DFT results

Compound & Space group & System & Theory & Result \\
\hline
SrMn2Ge2 & I4/mmm & - & r2SCAN & calculated band gap 0.00 eV \\
Al$_{3}$GeH$_{2}$La$_{2}$ & P1 & element: H & r2SCAN & mean binding energy of the H 0.30 eV per atom; swelling with the H, against the emptied crystal -0.1 %; energy above rivals with all the H removed 0.0 meV per atom; size of the swelling with its H 0.1 %; mean binding energy of H 0.30 eV \\
Li3RhO3 & P-31c & - & r2SCAN & volume 8.9 Å³/atom \\
MoO$_{6}$Sr$_{3}$ & R$\bar{3}$ & - & r2SCAN & volume 15.9 Å³/atom \\